First-principles data

Within rev-vdW-DF2, the band of the symmetric C-H stretch of CH2 bonded to C and N (one mode per cell) at the reacting site after the step O-H* + (O)2Hf(NEtMe)2* → (O)3Hf(NEtMe)* + HNEtMe (earlier: Hf(NEtMe)4 binds at O-H and loses NEtMe as HNEtMe, then the grafted group loses NEtMe as HNEtMe to another O-H) on amorphous SiO2 with 4.1 OH per nm² (1.5 nm² cell) (remark: one small patch, and a learned potential made the glass; the product may have lower forms) is found to have a ⟨d⟩ of the stretching bonds of 1.109 Å. Within rev-vdW-DF2, the band of the Ge-H stretch of GeH bonded to Ge and two Si (one mode per cell) at the reacting site after the step Ge2H6(g) → Ge2H5* + H* (at the two atoms of one dimer (bare Ge and bare Ge)) on clean, 2×1-reconstructed (001) face of silicon (2.4 nm² cell) (remark: the product may have lower forms) is found to have a ⟨d⟩ of the stretching bonds of 1.556 Å.